DFT results

- InGaZnO4 quenched into the amorphous state at 270 K ps⁻¹, O atom (neighbours Zn at 1.93 Å (which has 4 O), Zn at 2.05 Å (4 O), In at 2.18 Å (6 O), In at 2.39 Å (6 O); 2.59 Å from the defect) at an O vacancy (charge 0; the missing O was bonded to 1 In, 1 Ga and 2 Zn; nearest metals Ga at 1.5 Å, Zn at 1.8 Å, In at 2.3 Å, Zn at 2.6 Å and Ga at 3.4 Å): HSE06 on r2SCAN geometries (remark: such values missed their lab check; a learned potential made the glass; the structure isn't a minimum in HSE06; includes a lasting rearrangement of the glass; the sign means little, as η is near 1) quadrupole coupling C_Q of ¹⁷O -1.53 MHz, field-gradient asymmetry η 0.81